Simulation summary

Calculations on the second transition state in the aqueous cleavage of the B-O bond of B(OH)2-OSi(OH)3 (a cluster model of borosilicate glass) by acid hydrolysis with H3O⁺ (1 further explicit water, etchant at 1 mol/L, associative path; at this point: H transfer) with B3LYP-D4/C-PCM yield a r(B–O_leaving) of 1.528 Å and an imag. freq. (abs. value) of 407 cm-1.
With DFT (r2SCAN), we obtain for a Zn atom (bonded to 4 O; 2.82 Å from the defect) at interstitial H (charge -1; as a hydroxyl; nearest metals In at 2.4 Å, In at 2.5 Å, Zn at 2.6 Å, Zn at 2.8 Å and Ga at 3.1 Å) in InGaZnO4 in a low-density amorphous state at 5.24 g/cm³ (remark: not checked against measurements; a learned potential made the glass; metals trap two of the electrons, and in HSE06 such forms are almost never as stable as charge +1; includes a lasting rearrangement of the glass; without the cell's charged background, about 0.2 eV higher per unit of positive charge; with the core hole its sign may differ) an initial-state Zn 1s core-level shift (CLS) from the mean Zn binding energy in the defect-free film of 0.05 eV and an initial-state Zn 1s core-level binding energy shift relative to the same atom in the defect-free structure of 0.11 eV.
With ωB97M-V//r2SCAN+rVV10, we obtain for the reaction O-H* + HfCp2Me2 → O-Hf(C5H5)Me2* + CpH (HfCp2Me2 = bis(cyclopentadienyl)dimethylhafnium) on hydroxylated m-ZrO2(-111), bridging OH coverage 4.5 nm⁻² (surface cell area 1.33 nm²) (remark: r2SCAN+rVV10 missed its lab check on barriers; a lower path may exist) an E_TS relative to the separated reactants of -0.16 eV.
Calculations on regular Si-O bonding site near the all-amorphous interface of SiO2 on InGaZnO4 (0.1 Å into the amorphous InGaZnO4 from interface 2, total charge 0, reaction: Si-O + H2O → Si-OH + H-O) with DFT (r2SCAN) (remark: one path at one site in one model; the products have a lower arrangement; not checked against measurements) yield a final-state energy relative to the isolated neutral site and gas-phase H2O of 0.77 eV.
With ωB97M-V/SMD//B3LYP-D4 with no outer waters, we obtain for the aqueous-phase ligand exchange between [RuOF3(OH)(H2O)] and HF yielding [RuOF4(H2O)] + H2O (remark: not checked against measurements, and ωB97M-V/SMD's mean absolute error on binding constants is 8.1 log units) a logarithm of the equilibrium constant (log_10 K) at 25 °C of -6.9 and a Δ_rG⦵(25 °C) of 39.1 kJ mol⁻¹.
With transition-state theory on rev-vdW-DF2//r2SCAN+rVV10, we obtain for MoO2Br2 adsorbed on a full inhibitor layer of acetylacetone (enol) (bound by Hacac → C5H7O2* + ½ H2; 3.4 per nm²) on clean TiN(100) (surface cell area 1.78 nm²) (remark: not checked against measurements; its electronic state is in doubt; the adsorbed precursor is ionized, so this holds only at about one per cell; with estimated vibrations) a k_B T² d ln k_des/dT for molecular desorption at 400 °C of 0.77 eV, a log10 of the rate constant for non-dissociative desorption in s⁻¹ at 250 °C of 9.5, a log10 of the rate constant for non-dissociative desorption in s⁻¹ at 400 °C of 11.2 and a log10 of the rate constant for non-dissociative desorption in s⁻¹ at 550 °C of 12.2.
With r2SCAN+rVV10, we obtain for antimony cluster (n = 4) on a monolayer WS2 support (most stable structure that is 3D or stands on the surface) a d_min(Sb-Sb) in the cluster of 2.82 Å, a minimum distance to surface S atoms of 3.81 Å, a net atomic charge summed over the cluster, Bader method of 0.10 e, a cluster net spin magnetic moment from Hirshfeld analysis of 0.0 Bohr magnetons and an E_adh, frozen free-cluster reference (positive = bound) of 0.57 eV.
With ωB97X-D3(BJ), we obtain for gaseous c-Si5H10⁻ (doublet, anion of: cyclopentasilane) a bond length between Si and H of 1.512 Å and a Si–Si bond length of 2.296 Å.
With DFT (r2SCAN), we obtain for slip by 1/2[1-10] on (110) in B1 P1 in F-43m (remark: not checked against measurements) an unstable stacking fault energy γ_usf with relaxation only normal to the slip plane of 4947 mJ/m², a fraction of the full slip at which the generalized stacking fault energy peaks, relaxed only along the normal of 0.5 and an ideal shear strength (atoms relaxed only normal to the slip plane) of 50.61 GPa.
With ωB97M-V/SMD//B3LYP-D4 with no outer waters, we obtain for Al(C3H5O3)(H2O)4²⁺ (aq) (octahedral, singlet, ligand bound by 1 alcohol OH and 1 carboxyl O, protonated at coordinated alcohol O; ligand, in any protonation state: L-lactate) an Al–ligand Wiberg bond order (carboxyl O donor) of 0.44, a Wiberg bond order from Al to the ligand's alcohol OH of 0.36, a minimum Al–water Wiberg bond order of 0.36 and a highest Wiberg bond index (WBI) between Al and a coordinated water molecule of 0.38.
With scalar-relativistic Hartree-Fock, we obtain for an isolated pair of neutral Na and Ge atoms (lowest electronic state found, relative to the separate atoms) (remark: not checked against measurements) an interaction energy ΔE_int at 0.15 Å of 11675.0 eV, an interaction energy ΔE_int at 0.2 Å of 6741.5 eV, an interaction energy ΔE_int at 0.25 Å of 4300.9 eV, an interaction energy ΔE_int at 0.3 Å of 2818.9 eV, an interaction energy ΔE_int at 0.35 Å of 1912.6 eV and an interaction energy ΔE_int at 0.4 Å of 1338.6 eV.
Calculations on the gas-phase dissociation IrF(CO)2⁻ → Ir(CO)2 + F⁻ with ωB97M-V//ωB97X-D3(BJ) (remark: not checked against measurements) yield an energy change on dissociation at 0 K of 2.97 eV.
Calculations on Cu(100) with 25% of its top-layer atoms replaced by Ni with RPBE (remark: the added element's arrangement is assumed) yield a work function of 4.4 eV.
Calculations on the dissociative attachment process e + IrF2 → F + IrF⁻ in the gas phase with CCSD(T)//ωB97X-D3(BJ) (remark: not checked against measurements) yield a thermochemical threshold at 0 K of 2.97 eV.
With DFT (r2SCAN), we obtain for hexagonal ReB2 in P63/mmc (r2SCAN structure) a v_F (Fermi-surface average) of 8.65 ×10⁵ m/s.
Calculations on Pd_3 cluster on the clean Ta-terminated θ-TaN(0001) surface (lowest-energy structure found, unreacted with the surface) with DFT (PBEsol) (remark: the same calculation in r2SCAN+rVV10 missed its lab check) yield an average adatom–adatom binding energy per atom of the cluster, isolated-adatom reference (positive = attractive) of 0.04 eV, a reaction energy for cluster(N) → cluster(N−1) + isolated adatom, all adsorbed of 0.11 eV, an energy per atom relative to the bulk metal of -1.01 eV and a binding energy per atom relative to free atoms (positive = bound) of 5.45 eV.
Calculations on an adlayer of CH3C on W(110) (1.14 nm² cell) with rev-vdW-DF2 yield a mean energy of formation per adsorbate from CH4(g) and H2(g) at 10.5 per nm² of 1.21 eV.
Calculations on the aqueous oxidation of the Si-Si bond of SiF-Si under the dimer of a nine-atom cage cut from Si(100) and capped with H (a cluster model of silicon) by H2O2 (3 further explicit waters, etchant at 1 mol/L, multistep oxidation) with ωB97M-V/C-PCM//B3LYP-D4 (remark: this method missed its lab check) yield a Δ‡G at 25 °C (greatest increase from the reactants or any preceding local minimum) of 97.3 kJ mol⁻¹ and a log10 of the per-bond transition state theory rate in s⁻¹ at 25 °C in 1 M etchant of -4.2.
With r2SCAN+rVV10, we obtain for a free-standing (101) film of 6 cation layers cut from tetragonal (P42/nmc) HfO2 (indexed on a 3.6 × 3.6 × 5.2 Å cell, bare) (remark: not checked against measurements) an avg. bond length (cation layer no. 1 from the surface, top/bottom avg.) of 2.155 Å, an avg. bond length (cation layer no. 2 from the surface, top/bottom avg.) of 2.149 Å and an avg. bond length (cation layer no. 3 from the surface, top/bottom avg.) of 2.148 Å.
Calculations on the reaction NiO(EtCp)* → NiO* + (EtCp)* on Ni(111) with rev-vdW-DF2 (remark: the saddle has no imaginary mode on a rigid slab; close to its periodic image, so may depend on the cell's size; DFT didn't follow the whole path) yield a length of the breaking Ni-C bond in the transition state of 3.07 Å, a net Bader charge on the adsorbate in the activated complex of -0.90 e and a ZPE difference between transition state and initial state of -0.10 eV.
Calculations on a C atom (bonded to H, 2 C and Zr; one of 5 alike) of intact adsorbed ZrCp(NMe2)3 on Rh(111) (clean surface) (coverage = 1.01/nm2) with r2SCAN on r2SCAN+rVV10 geometries (remark: the hole is probably overscreened in this small cell; a charge-transfer final state, so the main line may lie higher) yield a q_Bader(C) with the core hole (hole charge included) of -1.29 e and a change in adsorbate Bader electron population from the ground state to the core-hole state (overestimates electron transfer) of 0.79.
Calculations on O_N in wurtzite AlN (q = +1, defect density 1×10²⁰ cm⁻³, without phonon-carrier scattering, orientational average) with HSE06 (partly with r2SCAN force constants) + T-matrix and Boltzmann transport (remark: the same calculation in r2SCAN missed its lab check on dopants that give free carriers) yield a κ_L (300 K, defect mass perturbation only) of 339 W m⁻¹ K⁻¹.
Calculations on the gas-phase dissociation HfH(iPr)3 → Hf(iPr)3 + H with r2SCAN-D4//ωB97X-D3(BJ) (remark: not checked against measurements) yield a BDE(0 K) of 3.48 eV.
Calculations on gaseous N2O (name: nitrous oxide) with B2GP-PLYP-D3(BJ)//ωB97X-D3(BJ) (remark: the ion is at best metastable) yield an adiabatic electron affinity of -0.23 eV.
Calculations on the v_O-C_O associate in β-Ga2O3 in C2/m (most stable geometry for each charge state) with DD-r2SCAN (remark: not checked against measurements) yield a lowest of the three principal elastic dipole components, charge -2, Fermi level pinned to the VBM (positive = lattice dilation) of 3.9 eV, an intermediate principal value of the elastic dipole tensor (positive = expansive) for charge state -2, Fermi level at the VBM of 10.1 eV and an elastic dipole tensor, max. principal value (q = -2, E_F at VBM, > 0 for expansion) of 15.5 eV.
With r2SCAN+rVV10, we obtain for the reaction Sc(CH3)* + 2 F* → Sc vacancy + ScF2(CH3)(g) at a top Sc atom (originally bonded to 5 F) on (100) ScF3 at the fivefold site (1.62 nm² supercell) (remark: not checked against measurements; a state may be metastable; the vacancy's form may be peculiar to r2SCAN+rVV10) an E_des(etch product) of 5.20 eV.
Calculations on the gas-phase reaction GeMe3I → GeMe2I + Me with PBE0-D3(BJ) yield a BDE at 298 K of 318.5 kJ mol⁻¹ and a ΔS of reaction at T = 298 K and p = 1 bar of 172 J/(mol K).
Calculations on an excess Al atom dissolved in porous OSG (SiCOH) at two methyl groups per three Si (q = +1 e, Fermi level in mid-gap, arithmetic mean over the global-minimum sites of the cells) with DFT (r2SCAN) (remark: not checked against measurements; the glass is a bond-switching model) yield a solution energy relative to bulk Al of 0.84 eV and a solution energy with a gas-phase Al atom as reference of -2.75 eV.
With DFT-LDA, we obtain for w-ZnO:Mg with Mg at 41.7% of cation sites (no applied stress, one quasirandom Zn28Mg20O48 supercell, single-domain homogeneous reversal by way of the h-BN-type structure) a ferroelectric polarization P_s along c, half of the total reversal 2P_s of 83.8 μC/cm2.
With PBEsol on rescaled r2SCAN geometries, we obtain for P trapped at a vacancy of Al in Al2 Cu1 in I4/mcm (P with 2 Cu and 4 Al neighbors, including Al vacancy formation, chemical potentials from gaseous P2 for P and the pure element for Al) (remark: not checked against measurements) an E_sol (no ZPE) of -0.66 eV and an energy of solution corrected for zero-point vibrations using r2SCAN frequencies of -0.63 eV.
Calculations on Cu on N's site in Nb4N3 in I4/mmm (the lowest of the inequivalent sites, rich limits set by the pure elements or spontaneous vacancies, ignoring other compounds) with PBEsol on r2SCAN geometries (remark: not checked against measurements) yield a defect formation energy of dissolved Cu, Nb-rich chemical potentials, bulk Cu reference of 3.21 eV and a defect formation energy of dissolved Cu, N-rich chemical potentials, bulk Cu reference of 5.92 eV.
With ωB97M-V//ωB97X-D3(BJ), we obtain for gaseous MnI(CO)3 (name: tricarbonyliodomanganese) (remark: not checked against measurements; a ground state's spin is unsure) an adiabatic electron affinity of 2.07 eV.